With hybrid DFT (HSE06), we obtain for a neutral Ni vacancy in NbNi2 (space group I4/mmm) (27-atom cell, Ni-rich) (remark: doubtful: it includes the strain energy of another functional's geometry) a formation energy of 1.96 eV.

Calculations on a neutral Zn-site vacancy (site 2 of 4) in SSe₆Zn₇ (space group Imm2) (28-atom supercell, referenced to the pure elements) with DFT (r2SCAN) yield a formation energy of 3.85 eV.

With hybrid DFT (HSE06), we obtain for a neutral O-site vacancy (site 5 of 10) in hilgardite-1A (B₅Ca₂ClH₂O₁₀) (space group P1) (40-atom supercell, referenced to the pure elements) (remark: doubtful: it includes the strain energy of another functional's geometry) a formation energy of 6.27 eV.

Calculations on neutral N at an interstitial site in CLaSc (space group Pmmn) (36-atom supercell, referenced to the pure elements) with MACE-MPA-0 (machine-learned potential) yield a formation energy of -2.42 eV.

With DFT (r2SCAN), we obtain for a neutral Al antisite on the As site (site 1 of 8) in ordered Ga₀.₂₅Al₀.₇₅As (space group Cm) (32-atom supercell, referenced to the pure elements) (remark: doubtful) a formation energy of 3.85 eV.

Calculations on a neutral Ca antisite on the Pd site in Ca₃Pd₂ (space group R3̄) (supercell size: 30 atoms, chemical potential limit: Pd-rich) with DFT (r2SCAN) yield a formation energy of 3.95 eV.

With DFT (PBEsol), we obtain for a neutral Zn antisite on the Cd site (site 1 of 2) in Cd₂MgSe₆Zn₃ (space group Cm) (36-atom supercell, referenced to the pure elements) a formation energy of -0.21 eV.

Calculations on a neutral Ga-site vacancy (site 1 of 3) in ordered Ga₀.₇₅Al₀.₂₅As₀.₂₅Sb₀.₇₅ (space group P1) (32-atom supercell, referenced to the pure elements) with r2SCAN+SOC (remark: doubtful: it includes the strain energy of another functional's geometry) yield a formation energy of 2.72 eV.

Calculations on a neutral Pd-site vacancy (12-fold site) in CaGe₂Pd₃ (space group P6₃/mmc) (36-atom supercell, referenced to the pure elements) with DFT (r2SCAN) yield a formation energy of 1.20 eV.

With mBEEF, we obtain for a neutral P-site vacancy (site 1 of 6) in ordered Ga₀.₃₇₅Al₀.₆₂₅P₀.₇₅As₀.₂₅ (space group Pm) (32-atom supercell, referenced to the pure elements) (remark: doubtful: it includes the strain energy of another functional's geometry) a formation energy of 4.67 eV.

Calculations on a neutral In antisite on the As site (site 1 of 3) in ordered InP₀.₅As₀.₃₇₅Sb₀.₁₂₅ (space group P3m1) (48-atom supercell, referenced to the pure elements) with OFR2 (remark: doubtful: it includes the strain energy of another functional's geometry) yield a formation energy of 2.05 eV.

Calculations on a neutral Ge-site vacancy in a sheet of Ge₆Se₈Sn (30-atom supercell, referenced to the pure elements) with DFT (LDA) (remark: doubtful: it includes the strain energy of another functional's geometry) yield a formation energy of 1.01 eV.